crystal & space group & case & functional & remark & E$_f$ − E$_f$,min for P sites, Ni-rich limit bounded by zero native defect formation energy [eV] & E$_f$ − E$_f$,min for P sites, Si-rich limit bounded by zero native defect formation energy [eV] & ΔE$_f$ relative to the most stable P site (midpoint chemical potentials) [eV] \\
\hline
NiSi & Pnma & added P atom, having taken the site of one Si, which it pushed off & DFT-PBEsol & not checked against measurements; a lower pair with a displaced host atom isn't counted & 3.64 & 1.57 & 2.60 \\